formula  space group  system  method  remark  minimum stable charge state [e]
rhombohedral YOF  R-3m, #166  point defect Ca_Y  HSE  a further charge may be stable; not checked against measurements  -1
InAl3P4  P-43m  interstitial Ti, an ordered alloy  HSE  a lower state may be missing; a further charge may be stable; this method missed its lab check  0.00
rhombohedral perovskite LaAlO3  -  point defect Au_La  DD-RSH-CAM  a charge may not be stable  -4
alpha-quartz GeO2  P3121  Cd on Ge's site  r²SCAN with HSE06 band edges  a further charge may be stable  -2
antimonselite (Sb2Se3)  -  point defect As_i  r²SCAN+rVV10 with HSE06 band edges  a lower state may be missing; a charge may not be stable; a further charge may be stable  -3